{"formula": "La4In2O(112) slab", "sg": "I4/mmm, tetragonal", "xc": "r2SCAN+rVV10", "surface energy per unit area [J m⁻²]": 0.94}
{"formula": "CuIn2AsTe2", "sg": "I-4m2, tetragonal", "xc": "r2SCAN", "D_calc [g/cc]": 5.80, "E_compound − E_competing phases [meV/atom]": 2, "cohesive energy [eV atom⁻¹]": 3.06}
{"formula": "Bi3Te2Se2(201) slab", "sg": "C2/m, monoclinic", "xc": "r2SCAN+rVV10", "surface energy per unit area [J m⁻²]": 0.34}
{"formula": "Na15Ge4(110) slab", "sg": "I-43d, cubic", "xc": "r2SCAN", "remark": "on the first side of (110), N next to Na, H to Ge and Na", "ΔE‡_diss(NH3*, r²SCAN) [eV]": 0.78, "dissociative adsorption barrier of gas-phase NH3 (r2SCAN) [eV]": 0.17, "ETS for NH3 dissociation in r2SCAN [eV]": 0.172}